Simulation summary

## Pt2VS5Se (space group #156)
HISS results
maximum local spin moment: 1.808 μ_B

## TlMoOCl4 (space group #5), +0.75% equibiaxial strain in (100)
vdW-DF-C09 results
maximum local spin moment: 0.724 μ_B
elastic strain energy: 0.474 meV/atom
average of the two in-plane principal stresses (tension taken as positive): 0.412 GPa

## NiMnF6 (space group #148)
HSE results
maximum local spin moment: 2.701 μ_B

## MnCd3Se4 (space group #160)
HSE results
remark: not the ground state
maximum local spin moment: 4.597 μ_B

## BaInFeF6 (space group P3m1)
PBE0 results
maximum local spin moment: 4.250 μ_B

## Pt4CrV (space group #47), -3% axial strain in the [010] direction
HSE results
remark: doubtful: the cells may be in different spin or electronic states, so their differences needn't come from the stated change
maximum local spin moment: 3.286 μ_B
elastic strain energy: 3.659 meV/atom
σ (uniaxial, tension positive): -0.943 GPa

## Mn4BeSe2Te3 (space group #8), in the unit cell of BeCd4Se2Te3
GGA-PBEsol results
maximum local spin moment: 4.480 μ_B

## TiCrSi3C5 (space group #156), +1% equibiaxial strain in (0001)
r²SCANh results
maximum local spin moment: 2.075 μ_B
elastic strain energy: 3.183 meV/atom
average of the two in-plane principal stresses (tension taken as positive): 4.554 GPa

## ZnNi4Yb (space group #216)
HSE results
maximum local spin moment: 0.525 μ_B

## Ba2VO4 (space group I4/mmm), +2% biaxial strain in the (100) plane
r²SCAN results
maximum local spin moment: 0.852 μ_B
elastic strain energy: 6.892 meV/atom
average of the two in-plane principal stresses (tension taken as positive): 3.455 GPa

## CuMgF4 (space group #14)
AM05+SOC results
maximum local spin moment: 0.715 μ_B
largest orbital moment magnitude on any atom: 0.085 μ_B

## Ir2CaO6 (space group #162)
HSE12s results
maximum local spin moment: 1.054 μ_B

## chalcopyrite AgFeSe2 (space group I-42d)
r²SCAN results
maximum local spin moment: 3.518 μ_B

## Sr2LaRuO6 (space group P-1)
MS-B86bl results
remark: not the ground state
maximum local spin moment: 2.075 μ_B

## CoGe2I6 (space group C2/m)
PBEsol+SOC results
maximum local spin moment: 2.244 μ_B
largest orbital moment magnitude on any atom: 0.317 μ_B

## OsLiF6 (space group #148)
HSE results
maximum local spin moment: 1.725 μ_B

## GdCsS2 (space group #194)
r²SCAN results
maximum local spin moment: 6.973 μ_B

## ZnPdCe2O6 (space group #148)
TASK results
maximum local spin moment: 0.840 μ_B

## ScGdO2 (space group #166), at 4 gigapascals
optB86b-vdW+U results
maximum local spin moment: 6.844 μ_B

## Co2BaF6 (space group #162), [11-20] axis strained by +2.4%, remaining dimensions unchanged
r²SCAN0 results
maximum local spin moment: 2.820 μ_B

## YSmO2Br2 (space group #74), +1% equibiaxial strain in (001)
HSE06+D3(BJ) results
maximum local spin moment: 4.906 μ_B

## CoAlCa2O5 (space group #1)
HSEsol results
remark: not the ground state
maximum local spin moment: 2.942 μ_B

## CrAl2N3 (space group #12), in the unit cell of Sc2CrN3
HSE results
maximum local spin moment: 2.810 μ_B

## TiK2H5 (space group #123)
GGA-PBEsol results
remark: doubtful
maximum local spin moment: 0.279 μ_B